DFT results

Ag3Mg2SnS6 [#12] was studied in r²SCAN, where its σ_abs/V for a small spherical nanoparticle in water at λ = 400–700 nm equals 6.8 μm²/μm³ and its σ_abs/V for a small spherical nanoparticle in water at λ = 700–1350 nm equals 8.5 μm²/μm³.
NaInPu2Cl8 [P2/m] was studied in r2SCAN+U, where its nearest-neighbour Pu–Cl distance equals 2.67 Å, its nearest-neighbour Na–Cl distance equals 2.78 Å and its nearest-neighbour In–Cl distance equals 3.06 Å.
SrRuIn4 [#63] was studied in r²SCAN, where its 450 nm reflectance equals 57 %, its 550 nm reflectance equals 61 %, its 633 nm reflectance equals 61 % and its 650 nm reflectance equals 61 %.
TlFeCl3 [C2/c] was studied in r2SCAN+U+rVV10, where its mean atomic volume equals 24.5 Å³ per atom.
CaRhAs2 [Cmcm] was studied in r²SCAN, where its principal component of the electric field gradient at the calcium site equals 0.71 ×10²¹ V/m², its ηQ(Ca) equals 0.70, its unsigned quadrupole coupling constant (QCC) of Ca equals 0.698 MHz, its highest Ca NQR frequency equals 0.142 MHz, its principal component of the electric field gradient at the rhodium site equals -4.01 ×10²¹ V/m² and its ηQ(Rh) equals 0.01.
RaFe2(PO4)2 [#2] was studied in r2SCAN+U, where its mean atomic volume equals 12.9 Å³ per atom.
Y6RuS4 [#63] was studied in r²SCAN, where its 450 nm reflectance equals 35 %, its 550 nm reflectance equals 39 %, its 633 nm reflectance equals 44 % and its 650 nm reflectance equals 45 %.
Within r²SCAN, Fe3AlC [R-3m] is found to have a mean Bader charge on iron atoms of 0.10 e, a mean Bader charge on aluminum atoms of 1.13 e and a mean Bader charge on carbon atoms of -1.44 e.